Computed values

crystal & symmetry & case & functional & result \\
\hline
Th2Ga & I4/mcm & (112) surface & PBE & surface formation energy 1.20 J/m^2 \\
MoS2: monolayer MoS2 with 1 Cl and 1 H added, and 1 S removed, structure e532cb & - & - & PBEsol & energy change from the start -0.36 eV \\
(100) ZnGaAlSe$_4$ surface & I$\bar{4}$, tetragonal & - & band alignment in G0W0 (on r²SCAN's bands) & hole barrier height Φ$_h$ from rutile-phase TiO$_2$ (G0W0) -0.28 eV; G0W0 quasiparticle barrier height min(Φ$_e$, Φ$_h$) from TiO$_2$ (rutile) -0.28 eV \\
MoB$_2$P$_4$ & R3m, rhombohedral & - & r2SCAN & cell volume per atom 13.6 A^3/atom \\